Computed values

- Al-site W at the [1-10] symmetric tilt Σ3 (112) grain boundary in CsCl-type NiAl, solute on the Al site 3.6 Å away from the interface plane, boundary area of 0.80 nm² per solute atom: DFT-r2SCAN (remark: not checked against measurements) impurity segregation energy with respect to a substitutional lattice site in bulk NiAl (negative if bound) -0.03 eV